{"compound": "In2B2As3Sb", "space_group": "Cm", "system": "(010) facet, 9.3 Å slab", "method": "r2SCAN+SOC", "remark": "doubtful: it includes the strain energy of another functional's geometry", "surface formation energy [J m-2]": 0.29}
{"compound": "Al2InAsSb2", "space_group": "Imm2", "system": "(010) facet, 19.4 Å slab", "method": "HSE06", "surface formation energy [J m-2]": 0.60}
{"compound": "Pd2Mo", "space_group": "Cmcm", "system": "(100) facet, 4.1 Å slab", "method": "EAM (force field)", "surface formation energy [J m-2]": 1.55}
{"compound": "Co3RhRu2", "space_group": "P3m1", "system": "(11-20) facet, 6.6 Å slab", "method": "r²SCAN", "remark": "doubtful", "surface formation energy [J m-2]": 2.61}
{"compound": "AgAu3", "space_group": "P-6m2", "system": "(11-20) facet, 4.3 Å slab", "method": "LDA", "remark": "doubtful: it includes the strain energy of another functional's geometry", "surface formation energy [J m-2]": 1.67}
{"compound": "Y3AsS2", "space_group": "P-3m1", "system": "(10-10) facet, 10.2 Å slab", "method": "vdW-DF2", "remark": "doubtful: it includes the strain energy of another functional's geometry", "surface formation energy [J m-2]": 1.10}
{"compound": "Ti3Mo3Ge2Si", "space_group": "P-62m", "system": "(10-10) surface, 12.0 Å film", "method": "LDA", "remark": "doubtful: it includes the strain energy of another functional's geometry", "surface formation energy [J m-2]": 2.38}
{"compound": "InAl2Sb3", "space_group": "Cc", "system": "(010) surface, 20.0 Å film", "method": "PBEsol", "surface formation energy [J m-2]": 0.54}
{"compound": "Au5Ta", "space_group": "P4/mmm", "system": "(110) facet, 6.2 Å slab", "method": "HSE06", "remark": "doubtful: it includes the strain energy of another functional's geometry", "surface formation energy [J m-2]": 1.33}
{"compound": "Cu2Pd3W", "space_group": "P4/mmm", "system": "(110) facet, 7.8 Å slab", "method": "GAM", "remark": "doubtful: it includes the strain energy of another functional's geometry", "surface formation energy [J m-2]": 1.76}
{"compound": "Cs2AgBiCl6", "space_group": "I4/m", "system": "(100) surface, 15.1 Å film", "method": "r²SCAN", "remark": "doubtful: it includes the strain energy of another functional's geometry", "surface formation energy [J m-2]": 0.25}
{"compound": "ZrRhZnIn", "space_group": "F-43m", "system": "(110) surface, 6.9 Å film", "method": "r²SCAN", "surface formation energy [J m-2]": 1.40}